In-Ga-Zn oxide (amorphous, 2:1:3 metal atomic ratio), In atom (neighbours O at 2.13, 2.16, 2.19, 2.25 and 2.27 Å; H at 1.92 Å; nearest metal Zn at 3.20 Å; 1.92 Å from the defect) at an O vacancy holding two H (charge +2; as one H on metal and a hydroxyl; the missing O was bonded to 3 In and 1 Zn; nearest metals In at 2.1 Å, In at 2.1 Å, Zn at 2.5 Å, In at 2.6 Å and Zn at 3.2 Å) / LAK ΔSCF on r2SCAN geometries (remark: not checked against measurements; a learned potential made the glass; without the cell's charged background, about 0.2 eV higher per unit of positive charge) / In 3d XPS binding energy shift vs. the mean over In atoms in the defect-free film 0.36 eV